Calculated properties

WNbSi4 (C2/m, No. 12), Ta(Nb) center, substituted fraction x = 1/6 by r2SCAN (remark: doubtful: it includes the strain energy of another functional's geometry) -> energy of substitution 0.15 eV
SnSi3Ge4 (Cm), B substituting for Si (site 1 of 3), 1 in 12 by MACE-MPA-0 (machine-learned potential) -> energy of substitution 0.96 eV
In4Sn3Pb (I-42m, No. 121), As(Pb) center, substituted fraction x = 1/4 by r2SCAN+rVV10 (remark: doubtful: it includes the strain energy of another functional's geometry) -> energy of substitution -0.29 eV
InGa2AlO6 (R3, No. 146), Cd(In) center, substituted fraction x = 1/4 by PBEsol -> energy of substitution 3.06 eV
zinc-blende CdTe, Cl(Te) center, substituted fraction x = 1/16 by PET-OMAD-S (machine-learned potential) -> energy of substitution -0.27 eV
NbMoAl6 (P4/mmm, No. 123), Si(Al) center (next to 8 Al and 4 Mo), substituted fraction x = 1/24 by PW91 (remark: doubtful: it includes the strain energy of another functional's geometry) -> energy of substitution 0.43 eV
ordered Sn0.125Si0.875 (P-43m, No. 215), P(Si) center (next to 4 Si), substituted fraction x = 1/28 by revTPSS (remark: doubtful: it includes the strain energy of another functional's geometry) -> energy of substitution 0.38 eV
gamma-Ge3N4, Al(Ge) center (4-fold site), substituted fraction x = 1/12 by r2SCAN (remark: doubtful: it includes the strain energy of another functional's geometry) -> energy of substitution -1.12 eV
ZrWN2 (P3, No. 143), Ti(Zr) center (3-fold site), substituted fraction x = 1/9 by PBEsol -> energy of substitution 0.06 eV
SrPtSi (P213, No. 198), Ba(Sr) center, substituted fraction x = 1/8 by PBEsol -> energy of substitution 0.18 eV
Ge7C (P3m1, No. 156), In(Ge) center (site 5 of 7), substituted fraction x = 1/28 by LDA (remark: doubtful: it includes the strain energy of another functional's geometry) -> energy of substitution 0.93 eV
Sc2InGaO6 (R3, No. 146), Cd(Ga) center, substituted fraction x = 1/4 by PBE -> energy of substitution 3.70 eV
KBa2AsBr2 (Amm2, No. 38), Sr(Ba) center, substituted fraction x = 1/8 by PBEsol (remark: doubtful: it includes the strain energy of another functional's geometry) -> energy of substitution 0.11 eV
NiRu3Al4 (Im-3m, No. 229), Pt(Ni) center, substituted fraction x = 1/4 by PBEsol -> energy of substitution -0.97 eV
MgCu2-type CaAl2, Si(Al) center, substituted fraction x = 1/16 by LDA (remark: doubtful: it includes the strain energy of another functional's geometry) -> energy of substitution -0.13 eV
Ti2CO2 (I-4m2, No. 119), N(C) center, substituted fraction x = 1/5 by PET-OMat-S+D3(BJ) (machine-learned potential) -> energy of substitution -2.70 eV
CaGeN2 (I-42d), Sb substituting for Ge, 1 in 8 by PBE (remark: doubtful: it includes the strain energy of another functional's geometry) -> energy of substitution 2.90 eV
WMoS3Se (P3m1, No. 156), Fe(Mo) center, substituted fraction x = 1/4 by rVV10 (remark: doubtful: it includes the strain energy of another functional's geometry) -> energy of substitution 2.71 eV
NaBa3N (P63/mmc), C substituting for N, 1 in 6 by MACE-MPA-0 (machine-learned potential) -> energy of substitution 2.74 eV
NaAgSn (P63/mmc), In substituting for Sn, 1 in 12 by PBE -> energy of substitution 0.03 eV
CdBe3S3Se (P3m1, No. 156), As(S) center (site 1 of 3), substituted fraction x = 1/12 by SevenNet-0 (machine-learned potential) -> energy of substitution 1.92 eV
β-Si3N4 (P63/m), O substituting for N (site 2 of 2), 1 in 16 by PBEsol -> energy of substitution 1.10 eV
ScGaAl2N4 (Pm), Cd substituting for Ga, 1 in 4 by PBEsol -> energy of substitution 3.85 eV
NbW3Se8 (P-6m2, No. 187), As(Se) center (site 2 of 4), substituted fraction x = 1/24 by rVV10 -> energy of substitution 1.39 eV